hybrid DFT (HSE06) predicts that an O vacancy with added 2 H near the interface of SiO2 on relaxed Si0.5Ge0.5(001) (0.0 Å into the amorphous SiO2 from interface 1) (remark: one site in one model; not checked against measurements) has a binding energy (positive if bound) relative to 2 separate atoms of interstitial H 8.6 Å into the Si0.5Ge0.5 (Fermi level at the VBM of Si0.5Ge0.5) of 2.18 eV, a binding energy (positive if bound) relative to 2 separate atoms of interstitial H 8.6 Å into the Si0.5Ge0.5 (Fermi level at mid-gap of Si0.5Ge0.5) of 2.73 eV and a binding energy (positive if bound) relative to 2 separate atoms of interstitial H 8.6 Å into the Si0.5Ge0.5 (Fermi level at the CBM of Si0.5Ge0.5) of 1.80 eV.